{"compound": "adatom of rhodium on the Rh–Si-terminated (010) facet of RhSi in the MnP structure", "system": "ideal cut", "method": "DFT (r2SCAN)", "remark": "not checked against measurements", "effective attempt frequency ν* (Vineyard) for migration along [100] [THz]": 5.6, "magnitude of the imaginary frequency at the saddle point, along [100] [THz]": 2.3}
{"compound": "HfSi", "space_group": "Pnma", "system": "(110) surface, outer planes as cut: Si/Hf/Hf/Si at depths of 0.0/0.4/0.9/1.4 Å, axes: 6.9 × 3.8 × 5.2 Å", "method": "optB88-vdW//rev-vdW-DF2", "remark": "not checked against measurements", "work function Φ [eV]": 4.23}
{"compound": "amorphous Si2N2O functionalized with NH2 at 1.7/nm², OH at 3.4/nm² and NH at 3.4/nm²", "system": "reaction N-H* + Hf(NEtMe)4 → N-Hf(NEtMe)3* + HNEtMe (Hf(NEtMe)4 = tetrakis(ethylmethylamido)hafnium), 1.18 nm² cell", "method": "rev-vdW-DF2//r2SCAN+rVV10", "remark": "not checked against measurements; its edge-sharing tetrahedra may be unusually reactive; one patch of a glass that a learned potential made; the slab has a lower form", "ΔEr for non-interacting reactants going to non-interacting products [eV]": -0.83, "energy of the separated products relative to the separated reactants, with surface annealing [eV]": -1.04}
{"compound": "free-standing (01-11) film of 6 cation layers cut from hexagonal (P-3m1) La2O3", "system": "indexed on a 3.9 × 3.9 × 6.1 Å cell, 2×1 cell, with 5 HF taken up on each face per 55 Å² cell", "method": "LDA on r2SCAN+rVV10 geometries", "remark": "not checked against measurements; sensitive to the arrangement of H", "magnitude of the vacuum-level offset between the two faces [eV]": 0.00}
{"compound": "TaCp(CO)3 adsorbed on Al-terminated Al3Ta(110)", "method": "rev-vdW-DF2", "net Bader charge of the adsorbate [e]": -2.32, "ΔΦ_ads at an area of 1.86 nm² per adsorbate [eV]": -0.02, "ω_max of the adsorbate (harmonic) [cm⁻¹]": 3157}
{"compound": "zincblende carborundum", "system": "point defect Na(Si), neutral, 3 unpaired electrons", "method": "r2SCAN + T-matrix", "remark": "not checked against measurements; leaves out scattering by the defect's spin or reorientation; the change in the bonds probably reaches beyond the atoms calculated", "ν_res for phonon scattering [THz]": 5.2}
{"compound": "reaction MoO2(acac)2(g) + 7/4 CO(g) → Mo(s) + 7/4 CH3CHCHC(CH3)O(g) + 3 CO2(g)", "system": "acac: acetylacetonate", "method": "rev-vdW-DF2", "remark": "this method missed its lab check, putting depositions too far uphill", "ZPE-uncorrected reaction energy (electronic energies only) [eV]": 0.31, "Gibbs free energy change at 200 °C for gaseous reactants and products each at 1 bar [eV]": -1.17, "Gibbs free energy change at 300 °C for gaseous reactants and products each at 1 bar [eV]": -1.47, "Gibbs free energy change at 400 °C for gaseous reactants and products each at 1 bar [eV]": -1.76}
{"compound": "Si0.5Ge0.5(100), with OH on each dimer's Si and H on its Ge, on alternate sides of the row", "system": "etch step (*Ge)2(*GeH)Si(OH) + HCl(g) → (*Ge)2(*GeH)SiCl + H2O(g) (HCl replacing OH), at the Si that starts bonded to O at 1.66, Ge at 2.39, Ge at 2.39 and Ge at 2.46 Å, whose 1.66 Å bond breaks, 1.22 nm² cell", "method": "r2SCAN+rVV10", "remark": "one random arrangement of the alloy; so low a frequency is only rough", "lower bound on the magnitude of the TS imaginary frequency [cm⁻¹]": 105}
{"compound": "elementary step CCHCHCHCHC* + * → CCHCHCCHC* + H* on Ru(0001)", "method": "harmonic transition-state theory on optB88-vdW//rev-vdW-DF2", "remark": "the same calculation in rev-vdW-DF2 missed its lab check on barriers", "log10 of the forward rate constant in s⁻¹ at 200 °C": 8.3, "log10 of the forward rate constant in s⁻¹ at 300 °C": 9.2, "log10 of the forward rate constant in s⁻¹ at 400 °C": 9.8, "log10 of the reverse rate constant in s⁻¹ at 300 °C, per site at unit coverages": 6.0}
{"compound": "amorphous InGaZnO4 cooled from the melt at 3 K/ps", "system": "O atom (bonded to 2 In and 1 Ga; 3.17 Å from the defect) at an O vacancy holding one H (charge -1; as H on metal; the missing O was bonded to 2 In and 1 Zn; nearest metals In at 1.8 Å, In at 1.8 Å, Zn at 2.0 Å, Ga at 3.0 Å and Ga at 3.4 Å)", "method": "DFT (r2SCAN)", "remark": "such values missed their lab check; a learned potential made the glass; metals trap two of the electrons, and in HSE06 such forms are almost never as stable as charge +1", "oxygen-17 quadrupolar coupling C_Q [MHz]": 4.43, "η (EFG)": 0.33}
{"compound": "gaseous Ir(PF3)2", "system": "name: bis(trifluorophosphine)iridium", "method": "ωB97M-V//ωB97X-D3(BJ)", "energy change on structural relaxation of the cation after vertical ionization [eV]": -0.74, "ΔE_relax (anion, neutral geometry → anion geometry) [eV]": -0.76}
{"compound": "aluminium arsenide", "system": "point defect Si(As), charge -1, no free-carrier scattering, 1e20 defects/cm³", "method": "r2SCAN + T-matrix and Boltzmann transport", "remark": "this method missed its lab check on dopants that give free carriers; the defect's scattering is probably a little low", "⟨τph-def⁻¹⟩ at 0.5 THz (IFC perturbation only) [ns⁻¹]": 0.0014, "⟨τph-def⁻¹⟩ at 1 THz (IFC perturbation only) [ns⁻¹]": 0.024, "⟨τph-def⁻¹⟩ at 1.5 THz (IFC perturbation only) [ns⁻¹]": 0.14, "⟨τph-def⁻¹⟩ at 2 THz (IFC perturbation only) [ns⁻¹]": 0.61, "⟨τph-def⁻¹⟩ at 3 THz (IFC perturbation only) [ns⁻¹]": 13, "⟨τph-def⁻¹⟩ at 4 THz (IFC perturbation only) [ns⁻¹]": 10}
{"compound": "gas-phase reaction Zn(CF3)Cl → Zn(CF3) + Cl", "method": "a collision-limit estimate on ωB97M(2)//PBE0-D3(BJ)", "remark": "not checked against measurements", "upper-limit estimate of log10(k∞ / s⁻¹) at T = 200 °C": -31.5, "upper-limit estimate of log10(k∞ / s⁻¹) at T = 300 °C": -23.0, "upper-limit estimate of log10(k∞ / s⁻¹) at T = 400 °C": -17.0}
{"compound": "C vacancy near the interface of SiO2 on 4H-SiC(11-20)", "system": "3.8 Å into the 4H-SiC from interface 2, at a site bonded to 4 Si", "method": "hybrid DFT (HSE06)", "remark": "one site in one model; a metastable level; includes a wider rearrangement of the stack; this method missed its lab check; includes rebonding", "vertical (0 → -1) level relative to the valence band maximum of 4H-SiC [eV]": 3.63, "Franck-Condon shift in the final state of the 0 → -1 charge transition [eV]": 0.64, "vertical (-1 → 0) level relative to the valence band maximum of 4H-SiC [eV]": 1.70, "Franck-Condon shift in the final state of the -1 → 0 charge transition [eV]": 1.30, "configuration coordinate displacement ΔQ for the 0/-1 transition [amu^½ Å]": 6.8}
{"compound": "germanium", "system": "point defect C(i), at the measured lattice, charge 0, atom: C with 3 Ge at 1.85 to 1.92 Å, part of the defect", "method": "PBEsol ΔSCF on r2SCAN geometries", "remark": "such values missed their lab check; the ground state's spin is unsure; one k-point can split like atoms by about 0.3 eV; less sure, as charge may have moved towards the hole", "C 1s core-level shift with respect to C_Ge in the 0 charge state [eV]": -1.92}
{"compound": "HfO2:Sc,F (antipolar Pbca, Sc = 12.5% of cations, F = 6.25% of anions)", "system": "stress-free, one quasi-random Hf28Sc4O60F4 cell", "method": "r2SCAN+rVV10", "cell volume divided by the number of cation sites [Å^3]": 32.92}
{"compound": "dried amorphous SiO2, with strained, exposed Si and 1.4 free OH per nm²", "system": "O atom (in C6H15O3Si; bonded to C and Si; one of 2 alike) of reacted Si(OEt)4 (split into C6H15O3Si (on O) and C2H5O (on Si)), coverage 0.69 per nm²", "method": "r2SCAN on r2SCAN+rVV10 geometries", "remark": "one small patch, and a learned potential made the glass; the surface is metastable, as it has a lower form; other products may be lower", "O Bader charge (ground state) [e]": -1.39, "Bader charge of O with the core hole (hole charge included) [e]": -0.79, "change in adsorbate Bader electron population from the ground state to the core-hole state (overestimates electron transfer)": 0.09, "max–min spread in initial-state O 1s chemical shifts among like atoms [eV]": 0.18}
{"compound": "the gas-phase dissociative ionization e⁻ + AsClBr → AsCl + Br⁺ + 2 e⁻", "method": "B2GP-PLYP-D3(BJ)//ωB97X-D3(BJ)", "remark": "not checked against measurements", "thermodynamic energy threshold E_thr at 0 K [eV]": 14.26}
{"compound": "clean m-ZrO2(-111)", "system": "C atom (bonded to 3 H and N; one of 4 alike) of intact adsorbed Hf(NEtMe)4, coverage 0.75 per nm²", "method": "HSE06 ΔSCF on r2SCAN+rVV10 geometries", "remark": "its lab check passed, but had no case like this", "C 1s XPS binding energy referred to the vacuum level of the surface before adsorption and calibrated to a single measured peak [eV]": 290.00}
{"compound": "cubic metallic rhodium", "space_group": "Fm-3m", "system": "diffusion of interstitial boron, under 1 bar each of B2H6 and H2, as if the solution stayed dilute and no compound formed", "method": "RPBE + harmonic transition-state theory on rescaled r2SCAN geometries and vibrations", "remark": "the same calculation in r2SCAN missed its lab check on diffusivities; beyond the dilute limit, so only a formal value", "log10 permeability in atoms/(m·s) at 100 °C": 4.8, "log10 permeability in atoms/(m·s) at 400 °C": 14.8, "log10 permeability in atoms/(m·s) at 800 °C": 19.6}
{"compound": "amorphous Si3N4 with 4.3 NH2 and 4.3 NH per nm²", "system": "reaction [C5HF6O2]* + MoCl5 → Cl* + [C5HF6O2]MoCl4 at a full inhibitor layer of hexafluoroacetylacetone (enol) (bound by Hhfac + NH2* → C5HO2F6* + NH3; 1.7 per nm²), 1.16 nm² cell, gas at 10 Pa", "method": "transition-state theory on HSE06-D3(BJ)//r2SCAN+rVV10", "remark": "not checked against measurements; a higher saddle may lie on the way; its edge-sharing tetrahedra may be unusually reactive; its electronic state is in doubt; one patch of a glass that a learned potential made; the slab has a lower form; with estimated vibrations", "log10 of the net rate per site in s⁻¹ at 250 °C, for this reaction in the absence of competing ones": -20.0, "log10 of the net rate per site in s⁻¹ at 400 °C, for this reaction in the absence of competing ones": -15.9, "log10 of the net rate per site in s⁻¹ at 550 °C, for this reaction in the absence of competing ones": -13.2}
{"compound": "cubic zinc telluride", "space_group": "F-43m", "system": "(111) CTB, a rotation twin, under 2% compressive biaxial strain in the plane, repeated every 36 Å", "method": "DFT (r2SCAN)", "remark": "not checked against measurements; a shift away from the gap comes only from the repetition", "calculated BGN [eV]": 0.000, "ΔE_VBM (E_VBM minus that of the perfect crystal) [eV]": 0.005, "conduction band offset relative to the perfect crystal (positive upward) [eV]": 0.005}
{"compound": "AlCl(ad) + H(ad) → Al(ad) + HCl(ad) on Al/Ni-terminated NiAl(110)", "method": "harmonic transition-state theory on r2SCAN+rVV10//rev-vdW-DF2", "remark": "the same calculation in rev-vdW-DF2 missed its lab check on barriers", "base-10 logarithm of the per-site forward rate constant in s⁻¹ at 200 °C and unit coverages": -13.7, "base-10 logarithm of the per-site forward rate constant in s⁻¹ at 300 °C and unit coverages": -9.0, "base-10 logarithm of the per-site forward rate constant in s⁻¹ at 400 °C and unit coverages": -5.7, "log10 of the reverse rate constant in s⁻¹ at 300 °C, per site at unit coverages": 12.5}
{"compound": "isolated neutral Pd–Re atom pair", "system": "lowest electronic state found, head-on collision, by centre-of-mass energy", "method": "scalar-relativistic ωB97M-V", "remark": "not checked against measurements; lacks spin-orbit coupling, which matters here", "classical turning point at 1 eV [Å]": 1.971, "classical turning point at 3 eV [Å]": 1.861, "classical turning point at 10 eV [Å]": 1.663, "classical turning point at 30 eV [Å]": 1.432, "classical turning point at 100 eV [Å]": 1.183}